Ta5WRu4(110) slab in P4/mmm, No. 123, film 9.0 angstroms in thickness
functional: r2SCAN+SOC
work function φ: 4.65 eV

ZrAuGa, thin (11-20)-oriented layer, about 9 Å thick, with zinc in place of the outermost gold
functional: PBEsol
work function φ: 4.57 eV

Mg2Y3Ag in P4/mmm, (110) surface, 10.4 Å film
functional: PBEsol
work function φ: 3.61 eV

WMo3ReS10 in Cm, No. 8, 2D sheet, 1-layer
functional: r2SCAN+D3(BJ)-ATM
work function φ: 4.25 eV

SrAg2In5, thin (010)-oriented layer, film thickness ~12 Å, plane indexed on the ordered lattice
functional: PBEsol
work function φ: 4.02 eV

HfZrAg(100) slab in P4/nmm, No. 129, film 7.7 angstroms in thickness
functional: PBEsol
work function φ: 3.54 eV

Au4CuGa(010) slab in Cmmm, No. 65, film 10.9 angstroms in thickness
functional: r2SCAN+rVV10
work function φ: 4.99 eV

Hf2CSb in P63/mmc, (11-20) surface, 6.8 Å film
functional: r²SCAN
work function φ: 3.88 eV

ScNbB3(001) slab in Cmcm, No. 63, film 10.9 angstroms in thickness
functional: PBEsol
work function φ: 3.83 eV

ZrTi3Te8, I_Te defect (next to 3 Ti) in a sheet, 1 of 24 replaced
functional: mBEEF
remark: doubtful
work function φ: 5.03 eV

Ca3Pd4Bi2(001) slab in C2/m, No. 12, film 8.9 angstroms in thickness
functional: EV93
work function φ: 2.29 eV

HfRhSi in Pnma, (100) surface, 12.9 Å film
functional: MS0
work function φ: 2.97 eV

PdNiSn4(010) slab in P2_1/c, No. 14, film 3.5 angstroms in thickness
functional: r2SCAN+rVV10
work function φ: 4.37 eV

Ti3MoC3N(11-20) slab in R3m, No. 160, film 7.6 angstroms in thickness
functional: HSE06
work function φ: 3.72 eV

TiPt5, thin (100)-oriented layer, about 10 Å thick, with copper in place of the outermost platinum
functional: HSE06
work function φ: 3.75 eV

ScPdAu4, thin (010)-oriented layer, film thickness ~9 Å, plane indexed on the ordered lattice
functional: r²SCAN
work function φ: 4.87 eV

Mn3Au4(110) slab in I4/mmm, No. 139, film 7.0 angstroms in thickness
functional: r²SCAN
remark: not the ground state
work function φ: 4.48 eV

Hf2In5, (100) film, about 10 Å thick
functional: HSE06
work function φ: 3.81 eV

YTaN2 in Pnma, (010) surface, 4.8 Å film
functional: r2SCAN+SOC
work function φ: 3.39 eV

Ta3Nb4(110) slab in I4/mmm, No. 139, film 11.6 angstroms in thickness
functional: WC
work function φ: 4.35 eV

Al(001) slab in P4_132, No. 213, film 8.7 angstroms in thickness
functional: HSE06
work function φ: 4.13 eV
experimental value: Al (fcc, Fm-3m): work function 4.41 eV ((001) face)

WRh3(10-10) slab in P6_3/mmc, No. 194, film 14.1 angstroms in thickness
functional: PBEsol
work function φ: 4.95 eV

A15 Mo(001) slab, film 5.6 angstroms in thickness
functional: r2SCAN+SOC
work function φ: 4.08 eV
experimental value: Mo (Im-3m): work function 4.5 eV (single crystal, (001) face, thermionic emission)

ScHfCoZn in P4mm, (110) surface, 9.0 Å film
functional: r²SCAN
work function φ: 3.97 eV